Simulation summary

SiTe₂ (C2/c, No. 15)
functional: r2SCAN+D3(BJ)
cell volume per atom: 34.7 Å^3/atom

Y₆Al₂O (yttrium aluminum oxide) (Fm3̄m, No. 225), (111) face, thickness t = 16.4 Å
functional: r²SCAN
mean NN distance: 2.583 angstrom
geometric slab thickness excluding atomic radii: 13.97 angstrom
smallest interatomic separation: 2.360 angstrom

In3GaAs4 (Pm), neutral In vacancy (site 1 of 3), 32-atom cell, from the pure elements
functional: GGA-PBEsol
E_f: 3.14 eV

Ni₅Al₂Ge (nickel aluminum germanide) (C2/m, No. 12), Si_Ge defect, 1 out of 4
functional: r2SCAN+rVV10
average DOS within approximately ±0.4 eV of the Fermi level: 0.553 states/eV per atom

Rb₂AuCl (rubidium gold chloride) (R3̄m, No. 166), (101̄0) face, thickness t = 5.4 Å
functional: mBEEF
E_vac − E_CBM: 1.90 eV

La-Pd compound LaPd₇ (Fm3̄m, No. 225), neutral Pd_La defect, 32-atom host supercell, Pd-rich regime
functional: HSE06
remark: doubtful: it includes the strain energy of another functional's geometry
E_f: 0.59 eV

IrNiSi (iridium nickel silicide) (F4̄3m, No. 216), Ga_Si defect, 1 out of 8
functional: rev-vdW-DF2
remark: doubtful: it includes the strain energy of another functional's geometry
ΔE_sub: 1.52 eV

TaPdTe₅ (tantalum palladium telluride) (Cmcm, No. 63), 2D form, 1 ML
functional: r2SCAN+D3(BJ)
mean NN distance: 2.737 angstrom
thickness excluding van der Waals radii: 4.482 angstrom
cell parameter a: 3.746 angstrom
cell parameter along the b axis: 15.51 angstrom

Au-Cu compound Au₅Cu₃ (P4/mmm, No. 123)
functional: optB88-vdW
average DOS within approximately ±0.4 eV of the Fermi level: 0.296 states/eV per atom

Sr₂Nb₂O₇ (strontium niobium oxide) (C2/m, No. 12), neutral V_Nb defect, 33-atom host supercell, chemical potentials taken from the elemental phases
functional: r²SCAN
E_f: 14.10 eV

BeCdSe₂ (beryllium cadmium selenide) (Pmc2₁, No. 26), (010) face, thickness t = 13.9 Å
functional: PET-OMat-S (machine-learned potential)
specific surface energy: 0.34 J/m^2

Sc3Se, (001) film, about 8 Å thick
functional: HSE06
theoretical Eg: 0.00 eV

HfTi₄N₅ (hafnium titanium nitride) (I4/mmm, No. 139), Bi_Hf defect, 1 out of 5
functional: r²SCAN
cell parameter a: 3.071 angstrom
lattice constant c: 21.67 angstrom
average distance from the dopant site to its 6 nearest neighbors: 2.302 angstrom
relative change in volume per atom: 2.217 %

La-Ag-Al compound La₄AgAl (P4/mmm, No. 123), neutral Al_La defect (next to 4 Ag, 1 Al and 9 La), 24 atoms per supercell
functional: HSE06
average DOS within approximately ±0.4 eV of the Fermi level: 0.882 states/eV per atom

FeNiSnO₄ (iron nickel tin oxide) (Imma, No. 74), Bi_Fe defect, 1 out of 4
functional: optPBE-vdW
remark: doubtful: the average over energy may be far from the value at the Fermi level itself, and can even change the other way
average DOS within approximately ±0.4 eV of the Fermi level: 0.470 states/eV per atom

Sr-Mg-Ag compound Sr₆MgAg (I4/mmm, No. 139), (100) face, thickness t = 14.3 Å
functional: SOGGA
remark: doubtful: it includes the strain energy of another functional's geometry
specific surface energy: 0.45 J/m^2

HOSeY (P2₁/m, No. 11), (100) face, thickness t = 15.4 Å
functional: GGA-PBEsol
VBM depth below vacuum: 5.21 eV

As₃SbTe₆ (P2₁/m, No. 11), S_Sb defect, 1 out of 4
functional: rVV10
ΔE_sub: 0.96 eV

LaBiTe (lanthanum bismuth telluride) (Pnma, No. 62), (100) face, thickness t = 16.0 Å
functional: r²SCAN
work function φ: 4.45 eV

Ca2HgI4 (R-3m), sheet, 2 layers
functional: HSE06
theoretical lowest direct bandgap: 4.015 eV
hole effective mass (harmonic mean over directions): 2.598 mₑ

Cs₃RbBr₄ (cesium rubidium bromide) (I4/mmm, No. 139), Na_Rb defect, 1 out of 5
functional: HSE06
theoretical widest band gap in the vicinity of the Fermi level: 5.266 eV
theoretical energy gap between occupied and unoccupied states: 5.266 eV

KNbO₃ (potassium niobium oxide) (Amm2, No. 38), Ge_Nb defect, 1 out of 8
functional: HSE06
highest spin moment of any atom: 0.176 μ_B

Sr-Tl compound SrTl, (110) surface slab, approx. thickness 8 Å, Ba instead of the outermost Sr
functional: HSE06
theoretical Eg: 0.00 eV

Ir-Rh compound Ir₅Rh (Amm2, No. 38), Ag_Rh defect, 1 out of 6
functional: r²SCAN
cell parameter a: 4.418 angstrom
cell parameter along the b axis: 2.732 angstrom
lattice constant c: 14.17 angstrom
average distance from the dopant site to its 12 nearest neighbors: 2.755 angstrom
relative change in volume per atom: 0.542 %